Simulation summary

According to HSE06, Ca5MnO6 (C2/m) has a computed E_gap of 4.4 eV.
At the r²SCAN level, Tc2Fe4Ga2C (P4/mmm) shows a magnetic moment of 1.4 Bohr magnetons per atom.
According to Boltzmann equation in PET-OMat, on a structure that the potential relaxed and DFT didn't, Ti5Sn (Cmmm) (temperature: 300) (remark: without scattering by electrons or spins; metallic, and in good metals electrons carry most of the heat; the lattice part leaves out scattering by electrons, so may be too high) has a κL along b at 300 K (BTE, MLIP) of 3.49 W/(m·K) and a κph ∥ c (300 K, BTE, ML potential) of 6.90 W/(m·K).
According to r2SCAN+rVV10, BiSiTe3 (P-31m) has a magnetic moment of 0.0 Bohr magnetons per atom.